First-principles data

Q: What does r²SCAN+rVV10 give for Au2Cu3NiBi2 [Amm2]?
A: The volume is 17.2 Å³/atom.